{"formula": "fluorinated β-Ga₂O₃(010) with 11.6 F/nm²", "case": "reaction GaBr2* + F* + SiBr4(g) → GaBr3* + SiFBr3(g) at a top Ga atom (originally bonded to 3 F and 2 O), 1.37 nm² cell", "xc": "HSE06-D3(BJ)//r²SCAN+rVV10", "remark": "not checked against measurements; a state may be metastable; the surface is metastable, as it has a lower form", "reaction energy of the ligand's uptake [eV]": -0.40}
{"formula": "(11-20) face of alpha-AlF₃", "case": "reaction Al(CH3)* + F* + CH4(g) → Al(CH3)2* + HF(g) at a top Al atom (originally bonded to 5 F), 1.39 nm² cell", "xc": "rev-vdW-DF2//r²SCAN+rVV10", "remark": "not checked against measurements; a state may be metastable", "reaction energy of the ligand's uptake [eV]": 3.24}
{"formula": "chlorinated monoclinic HfO₂(-111) surface at a Cl coverage of 9.2 nm⁻²", "case": "reaction Hf(acac)3* + Cl* + Hacac(g) → Hf(acac)4* + HCl(g) at a top Hf atom (originally bonded to 4 O and 3 Cl), 1.31 nm² cell", "xc": "rev-vdW-DF2//r²SCAN+rVV10", "remark": "not checked against measurements; a state may be metastable; crowded by its periodic images; includes the strain of a crowded layer; may include a rearrangement of the surface", "reaction energy of the ligand's uptake [eV]": 0.21}
{"formula": "β-ZrF4(100)", "case": "reaction Zr(acac)2* + F* + Hacac(g) → Zr(acac)3* + HF(g) at a top Zr atom (originally bonded to 6 F), 1.54 nm² cell", "xc": "HSE06-D3(BJ)//r²SCAN+rVV10", "remark": "not checked against measurements; a state may be metastable; crowded by its periodic images", "reaction energy of the ligand's uptake [eV]": 0.34}
{"formula": "bare α-Al2O3(0001)", "case": "reaction Al(acnac)* + Hacnac(g) → Al(acnac)2* + H* (on O) (acnac = 4-iminopent-2-en-2-olate) at a top Al atom (originally bonded to 3 O), 1.37 nm² cell", "xc": "ωB97M-V//r²SCAN+rVV10", "remark": "not checked against measurements; a state may be metastable; crowded by its periodic images", "reaction energy of the ligand's uptake [eV]": -2.67}
{"formula": "HfF₄ in the amorphous phase", "case": "reaction Hf* + F* + Sn(acac)2(g) → Hf(acac)* + SnF(acac)(g) at a top Hf atom (originally bonded to 6 F), 1.39 nm² cell", "xc": "r²SCAN+rVV10", "remark": "not checked against measurements; one site of one small amorphous model", "reaction energy of the ligand's uptake [eV]": -1.15}
{"formula": "fluorinated m-HfO₂(-111) with 18.3 F/nm²", "case": "reaction Hf(OCH3)3* + F* + Si(CH3)3(OCH3)(g) → Hf(OCH3)4* + SiF(CH3)3(g) at a top Hf atom (originally bonded to already come out onto the surface, 6.3 Å from its site, and has 6 F), in a rebuilt form of the surface, 1.31 nm² cell", "xc": "r²SCAN+rVV10", "remark": "not checked against measurements; includes a rearrangement of the surface; the surface has many rebuilt forms, and lower ones may exist; the surface is metastable, as it has a lower form", "reaction energy of the ligand's uptake [eV]": -0.33}
{"formula": "In₂O₃ (bixbyite), (111) surface, no adsorbates", "case": "reaction In(dmae)2* + Hdmae(g) → In(dmae)3* + H* (on O) (dmae = 2-dimethylaminoethoxide) at a top In atom (originally bonded to 5 O), 1.78 nm² cell", "xc": "r²SCAN+rVV10", "remark": "not checked against measurements; a state may be metastable; crowded by its periodic images; the last uptake includes an O atom's return to its site", "reaction energy of the ligand's uptake [eV]": -0.98}
{"formula": "β-ZrF4(100) with one added ZrF4 unit", "case": "reaction Zr* + F* + Hacac(g) → Zr(acac)* + HF(g) at the added Zr atom (originally bonded to 6 F), 1.54 nm² cell", "xc": "HSE06-D3(BJ)//r²SCAN+rVV10", "remark": "not checked against measurements", "reaction energy of the ligand's uptake [eV]": -0.90}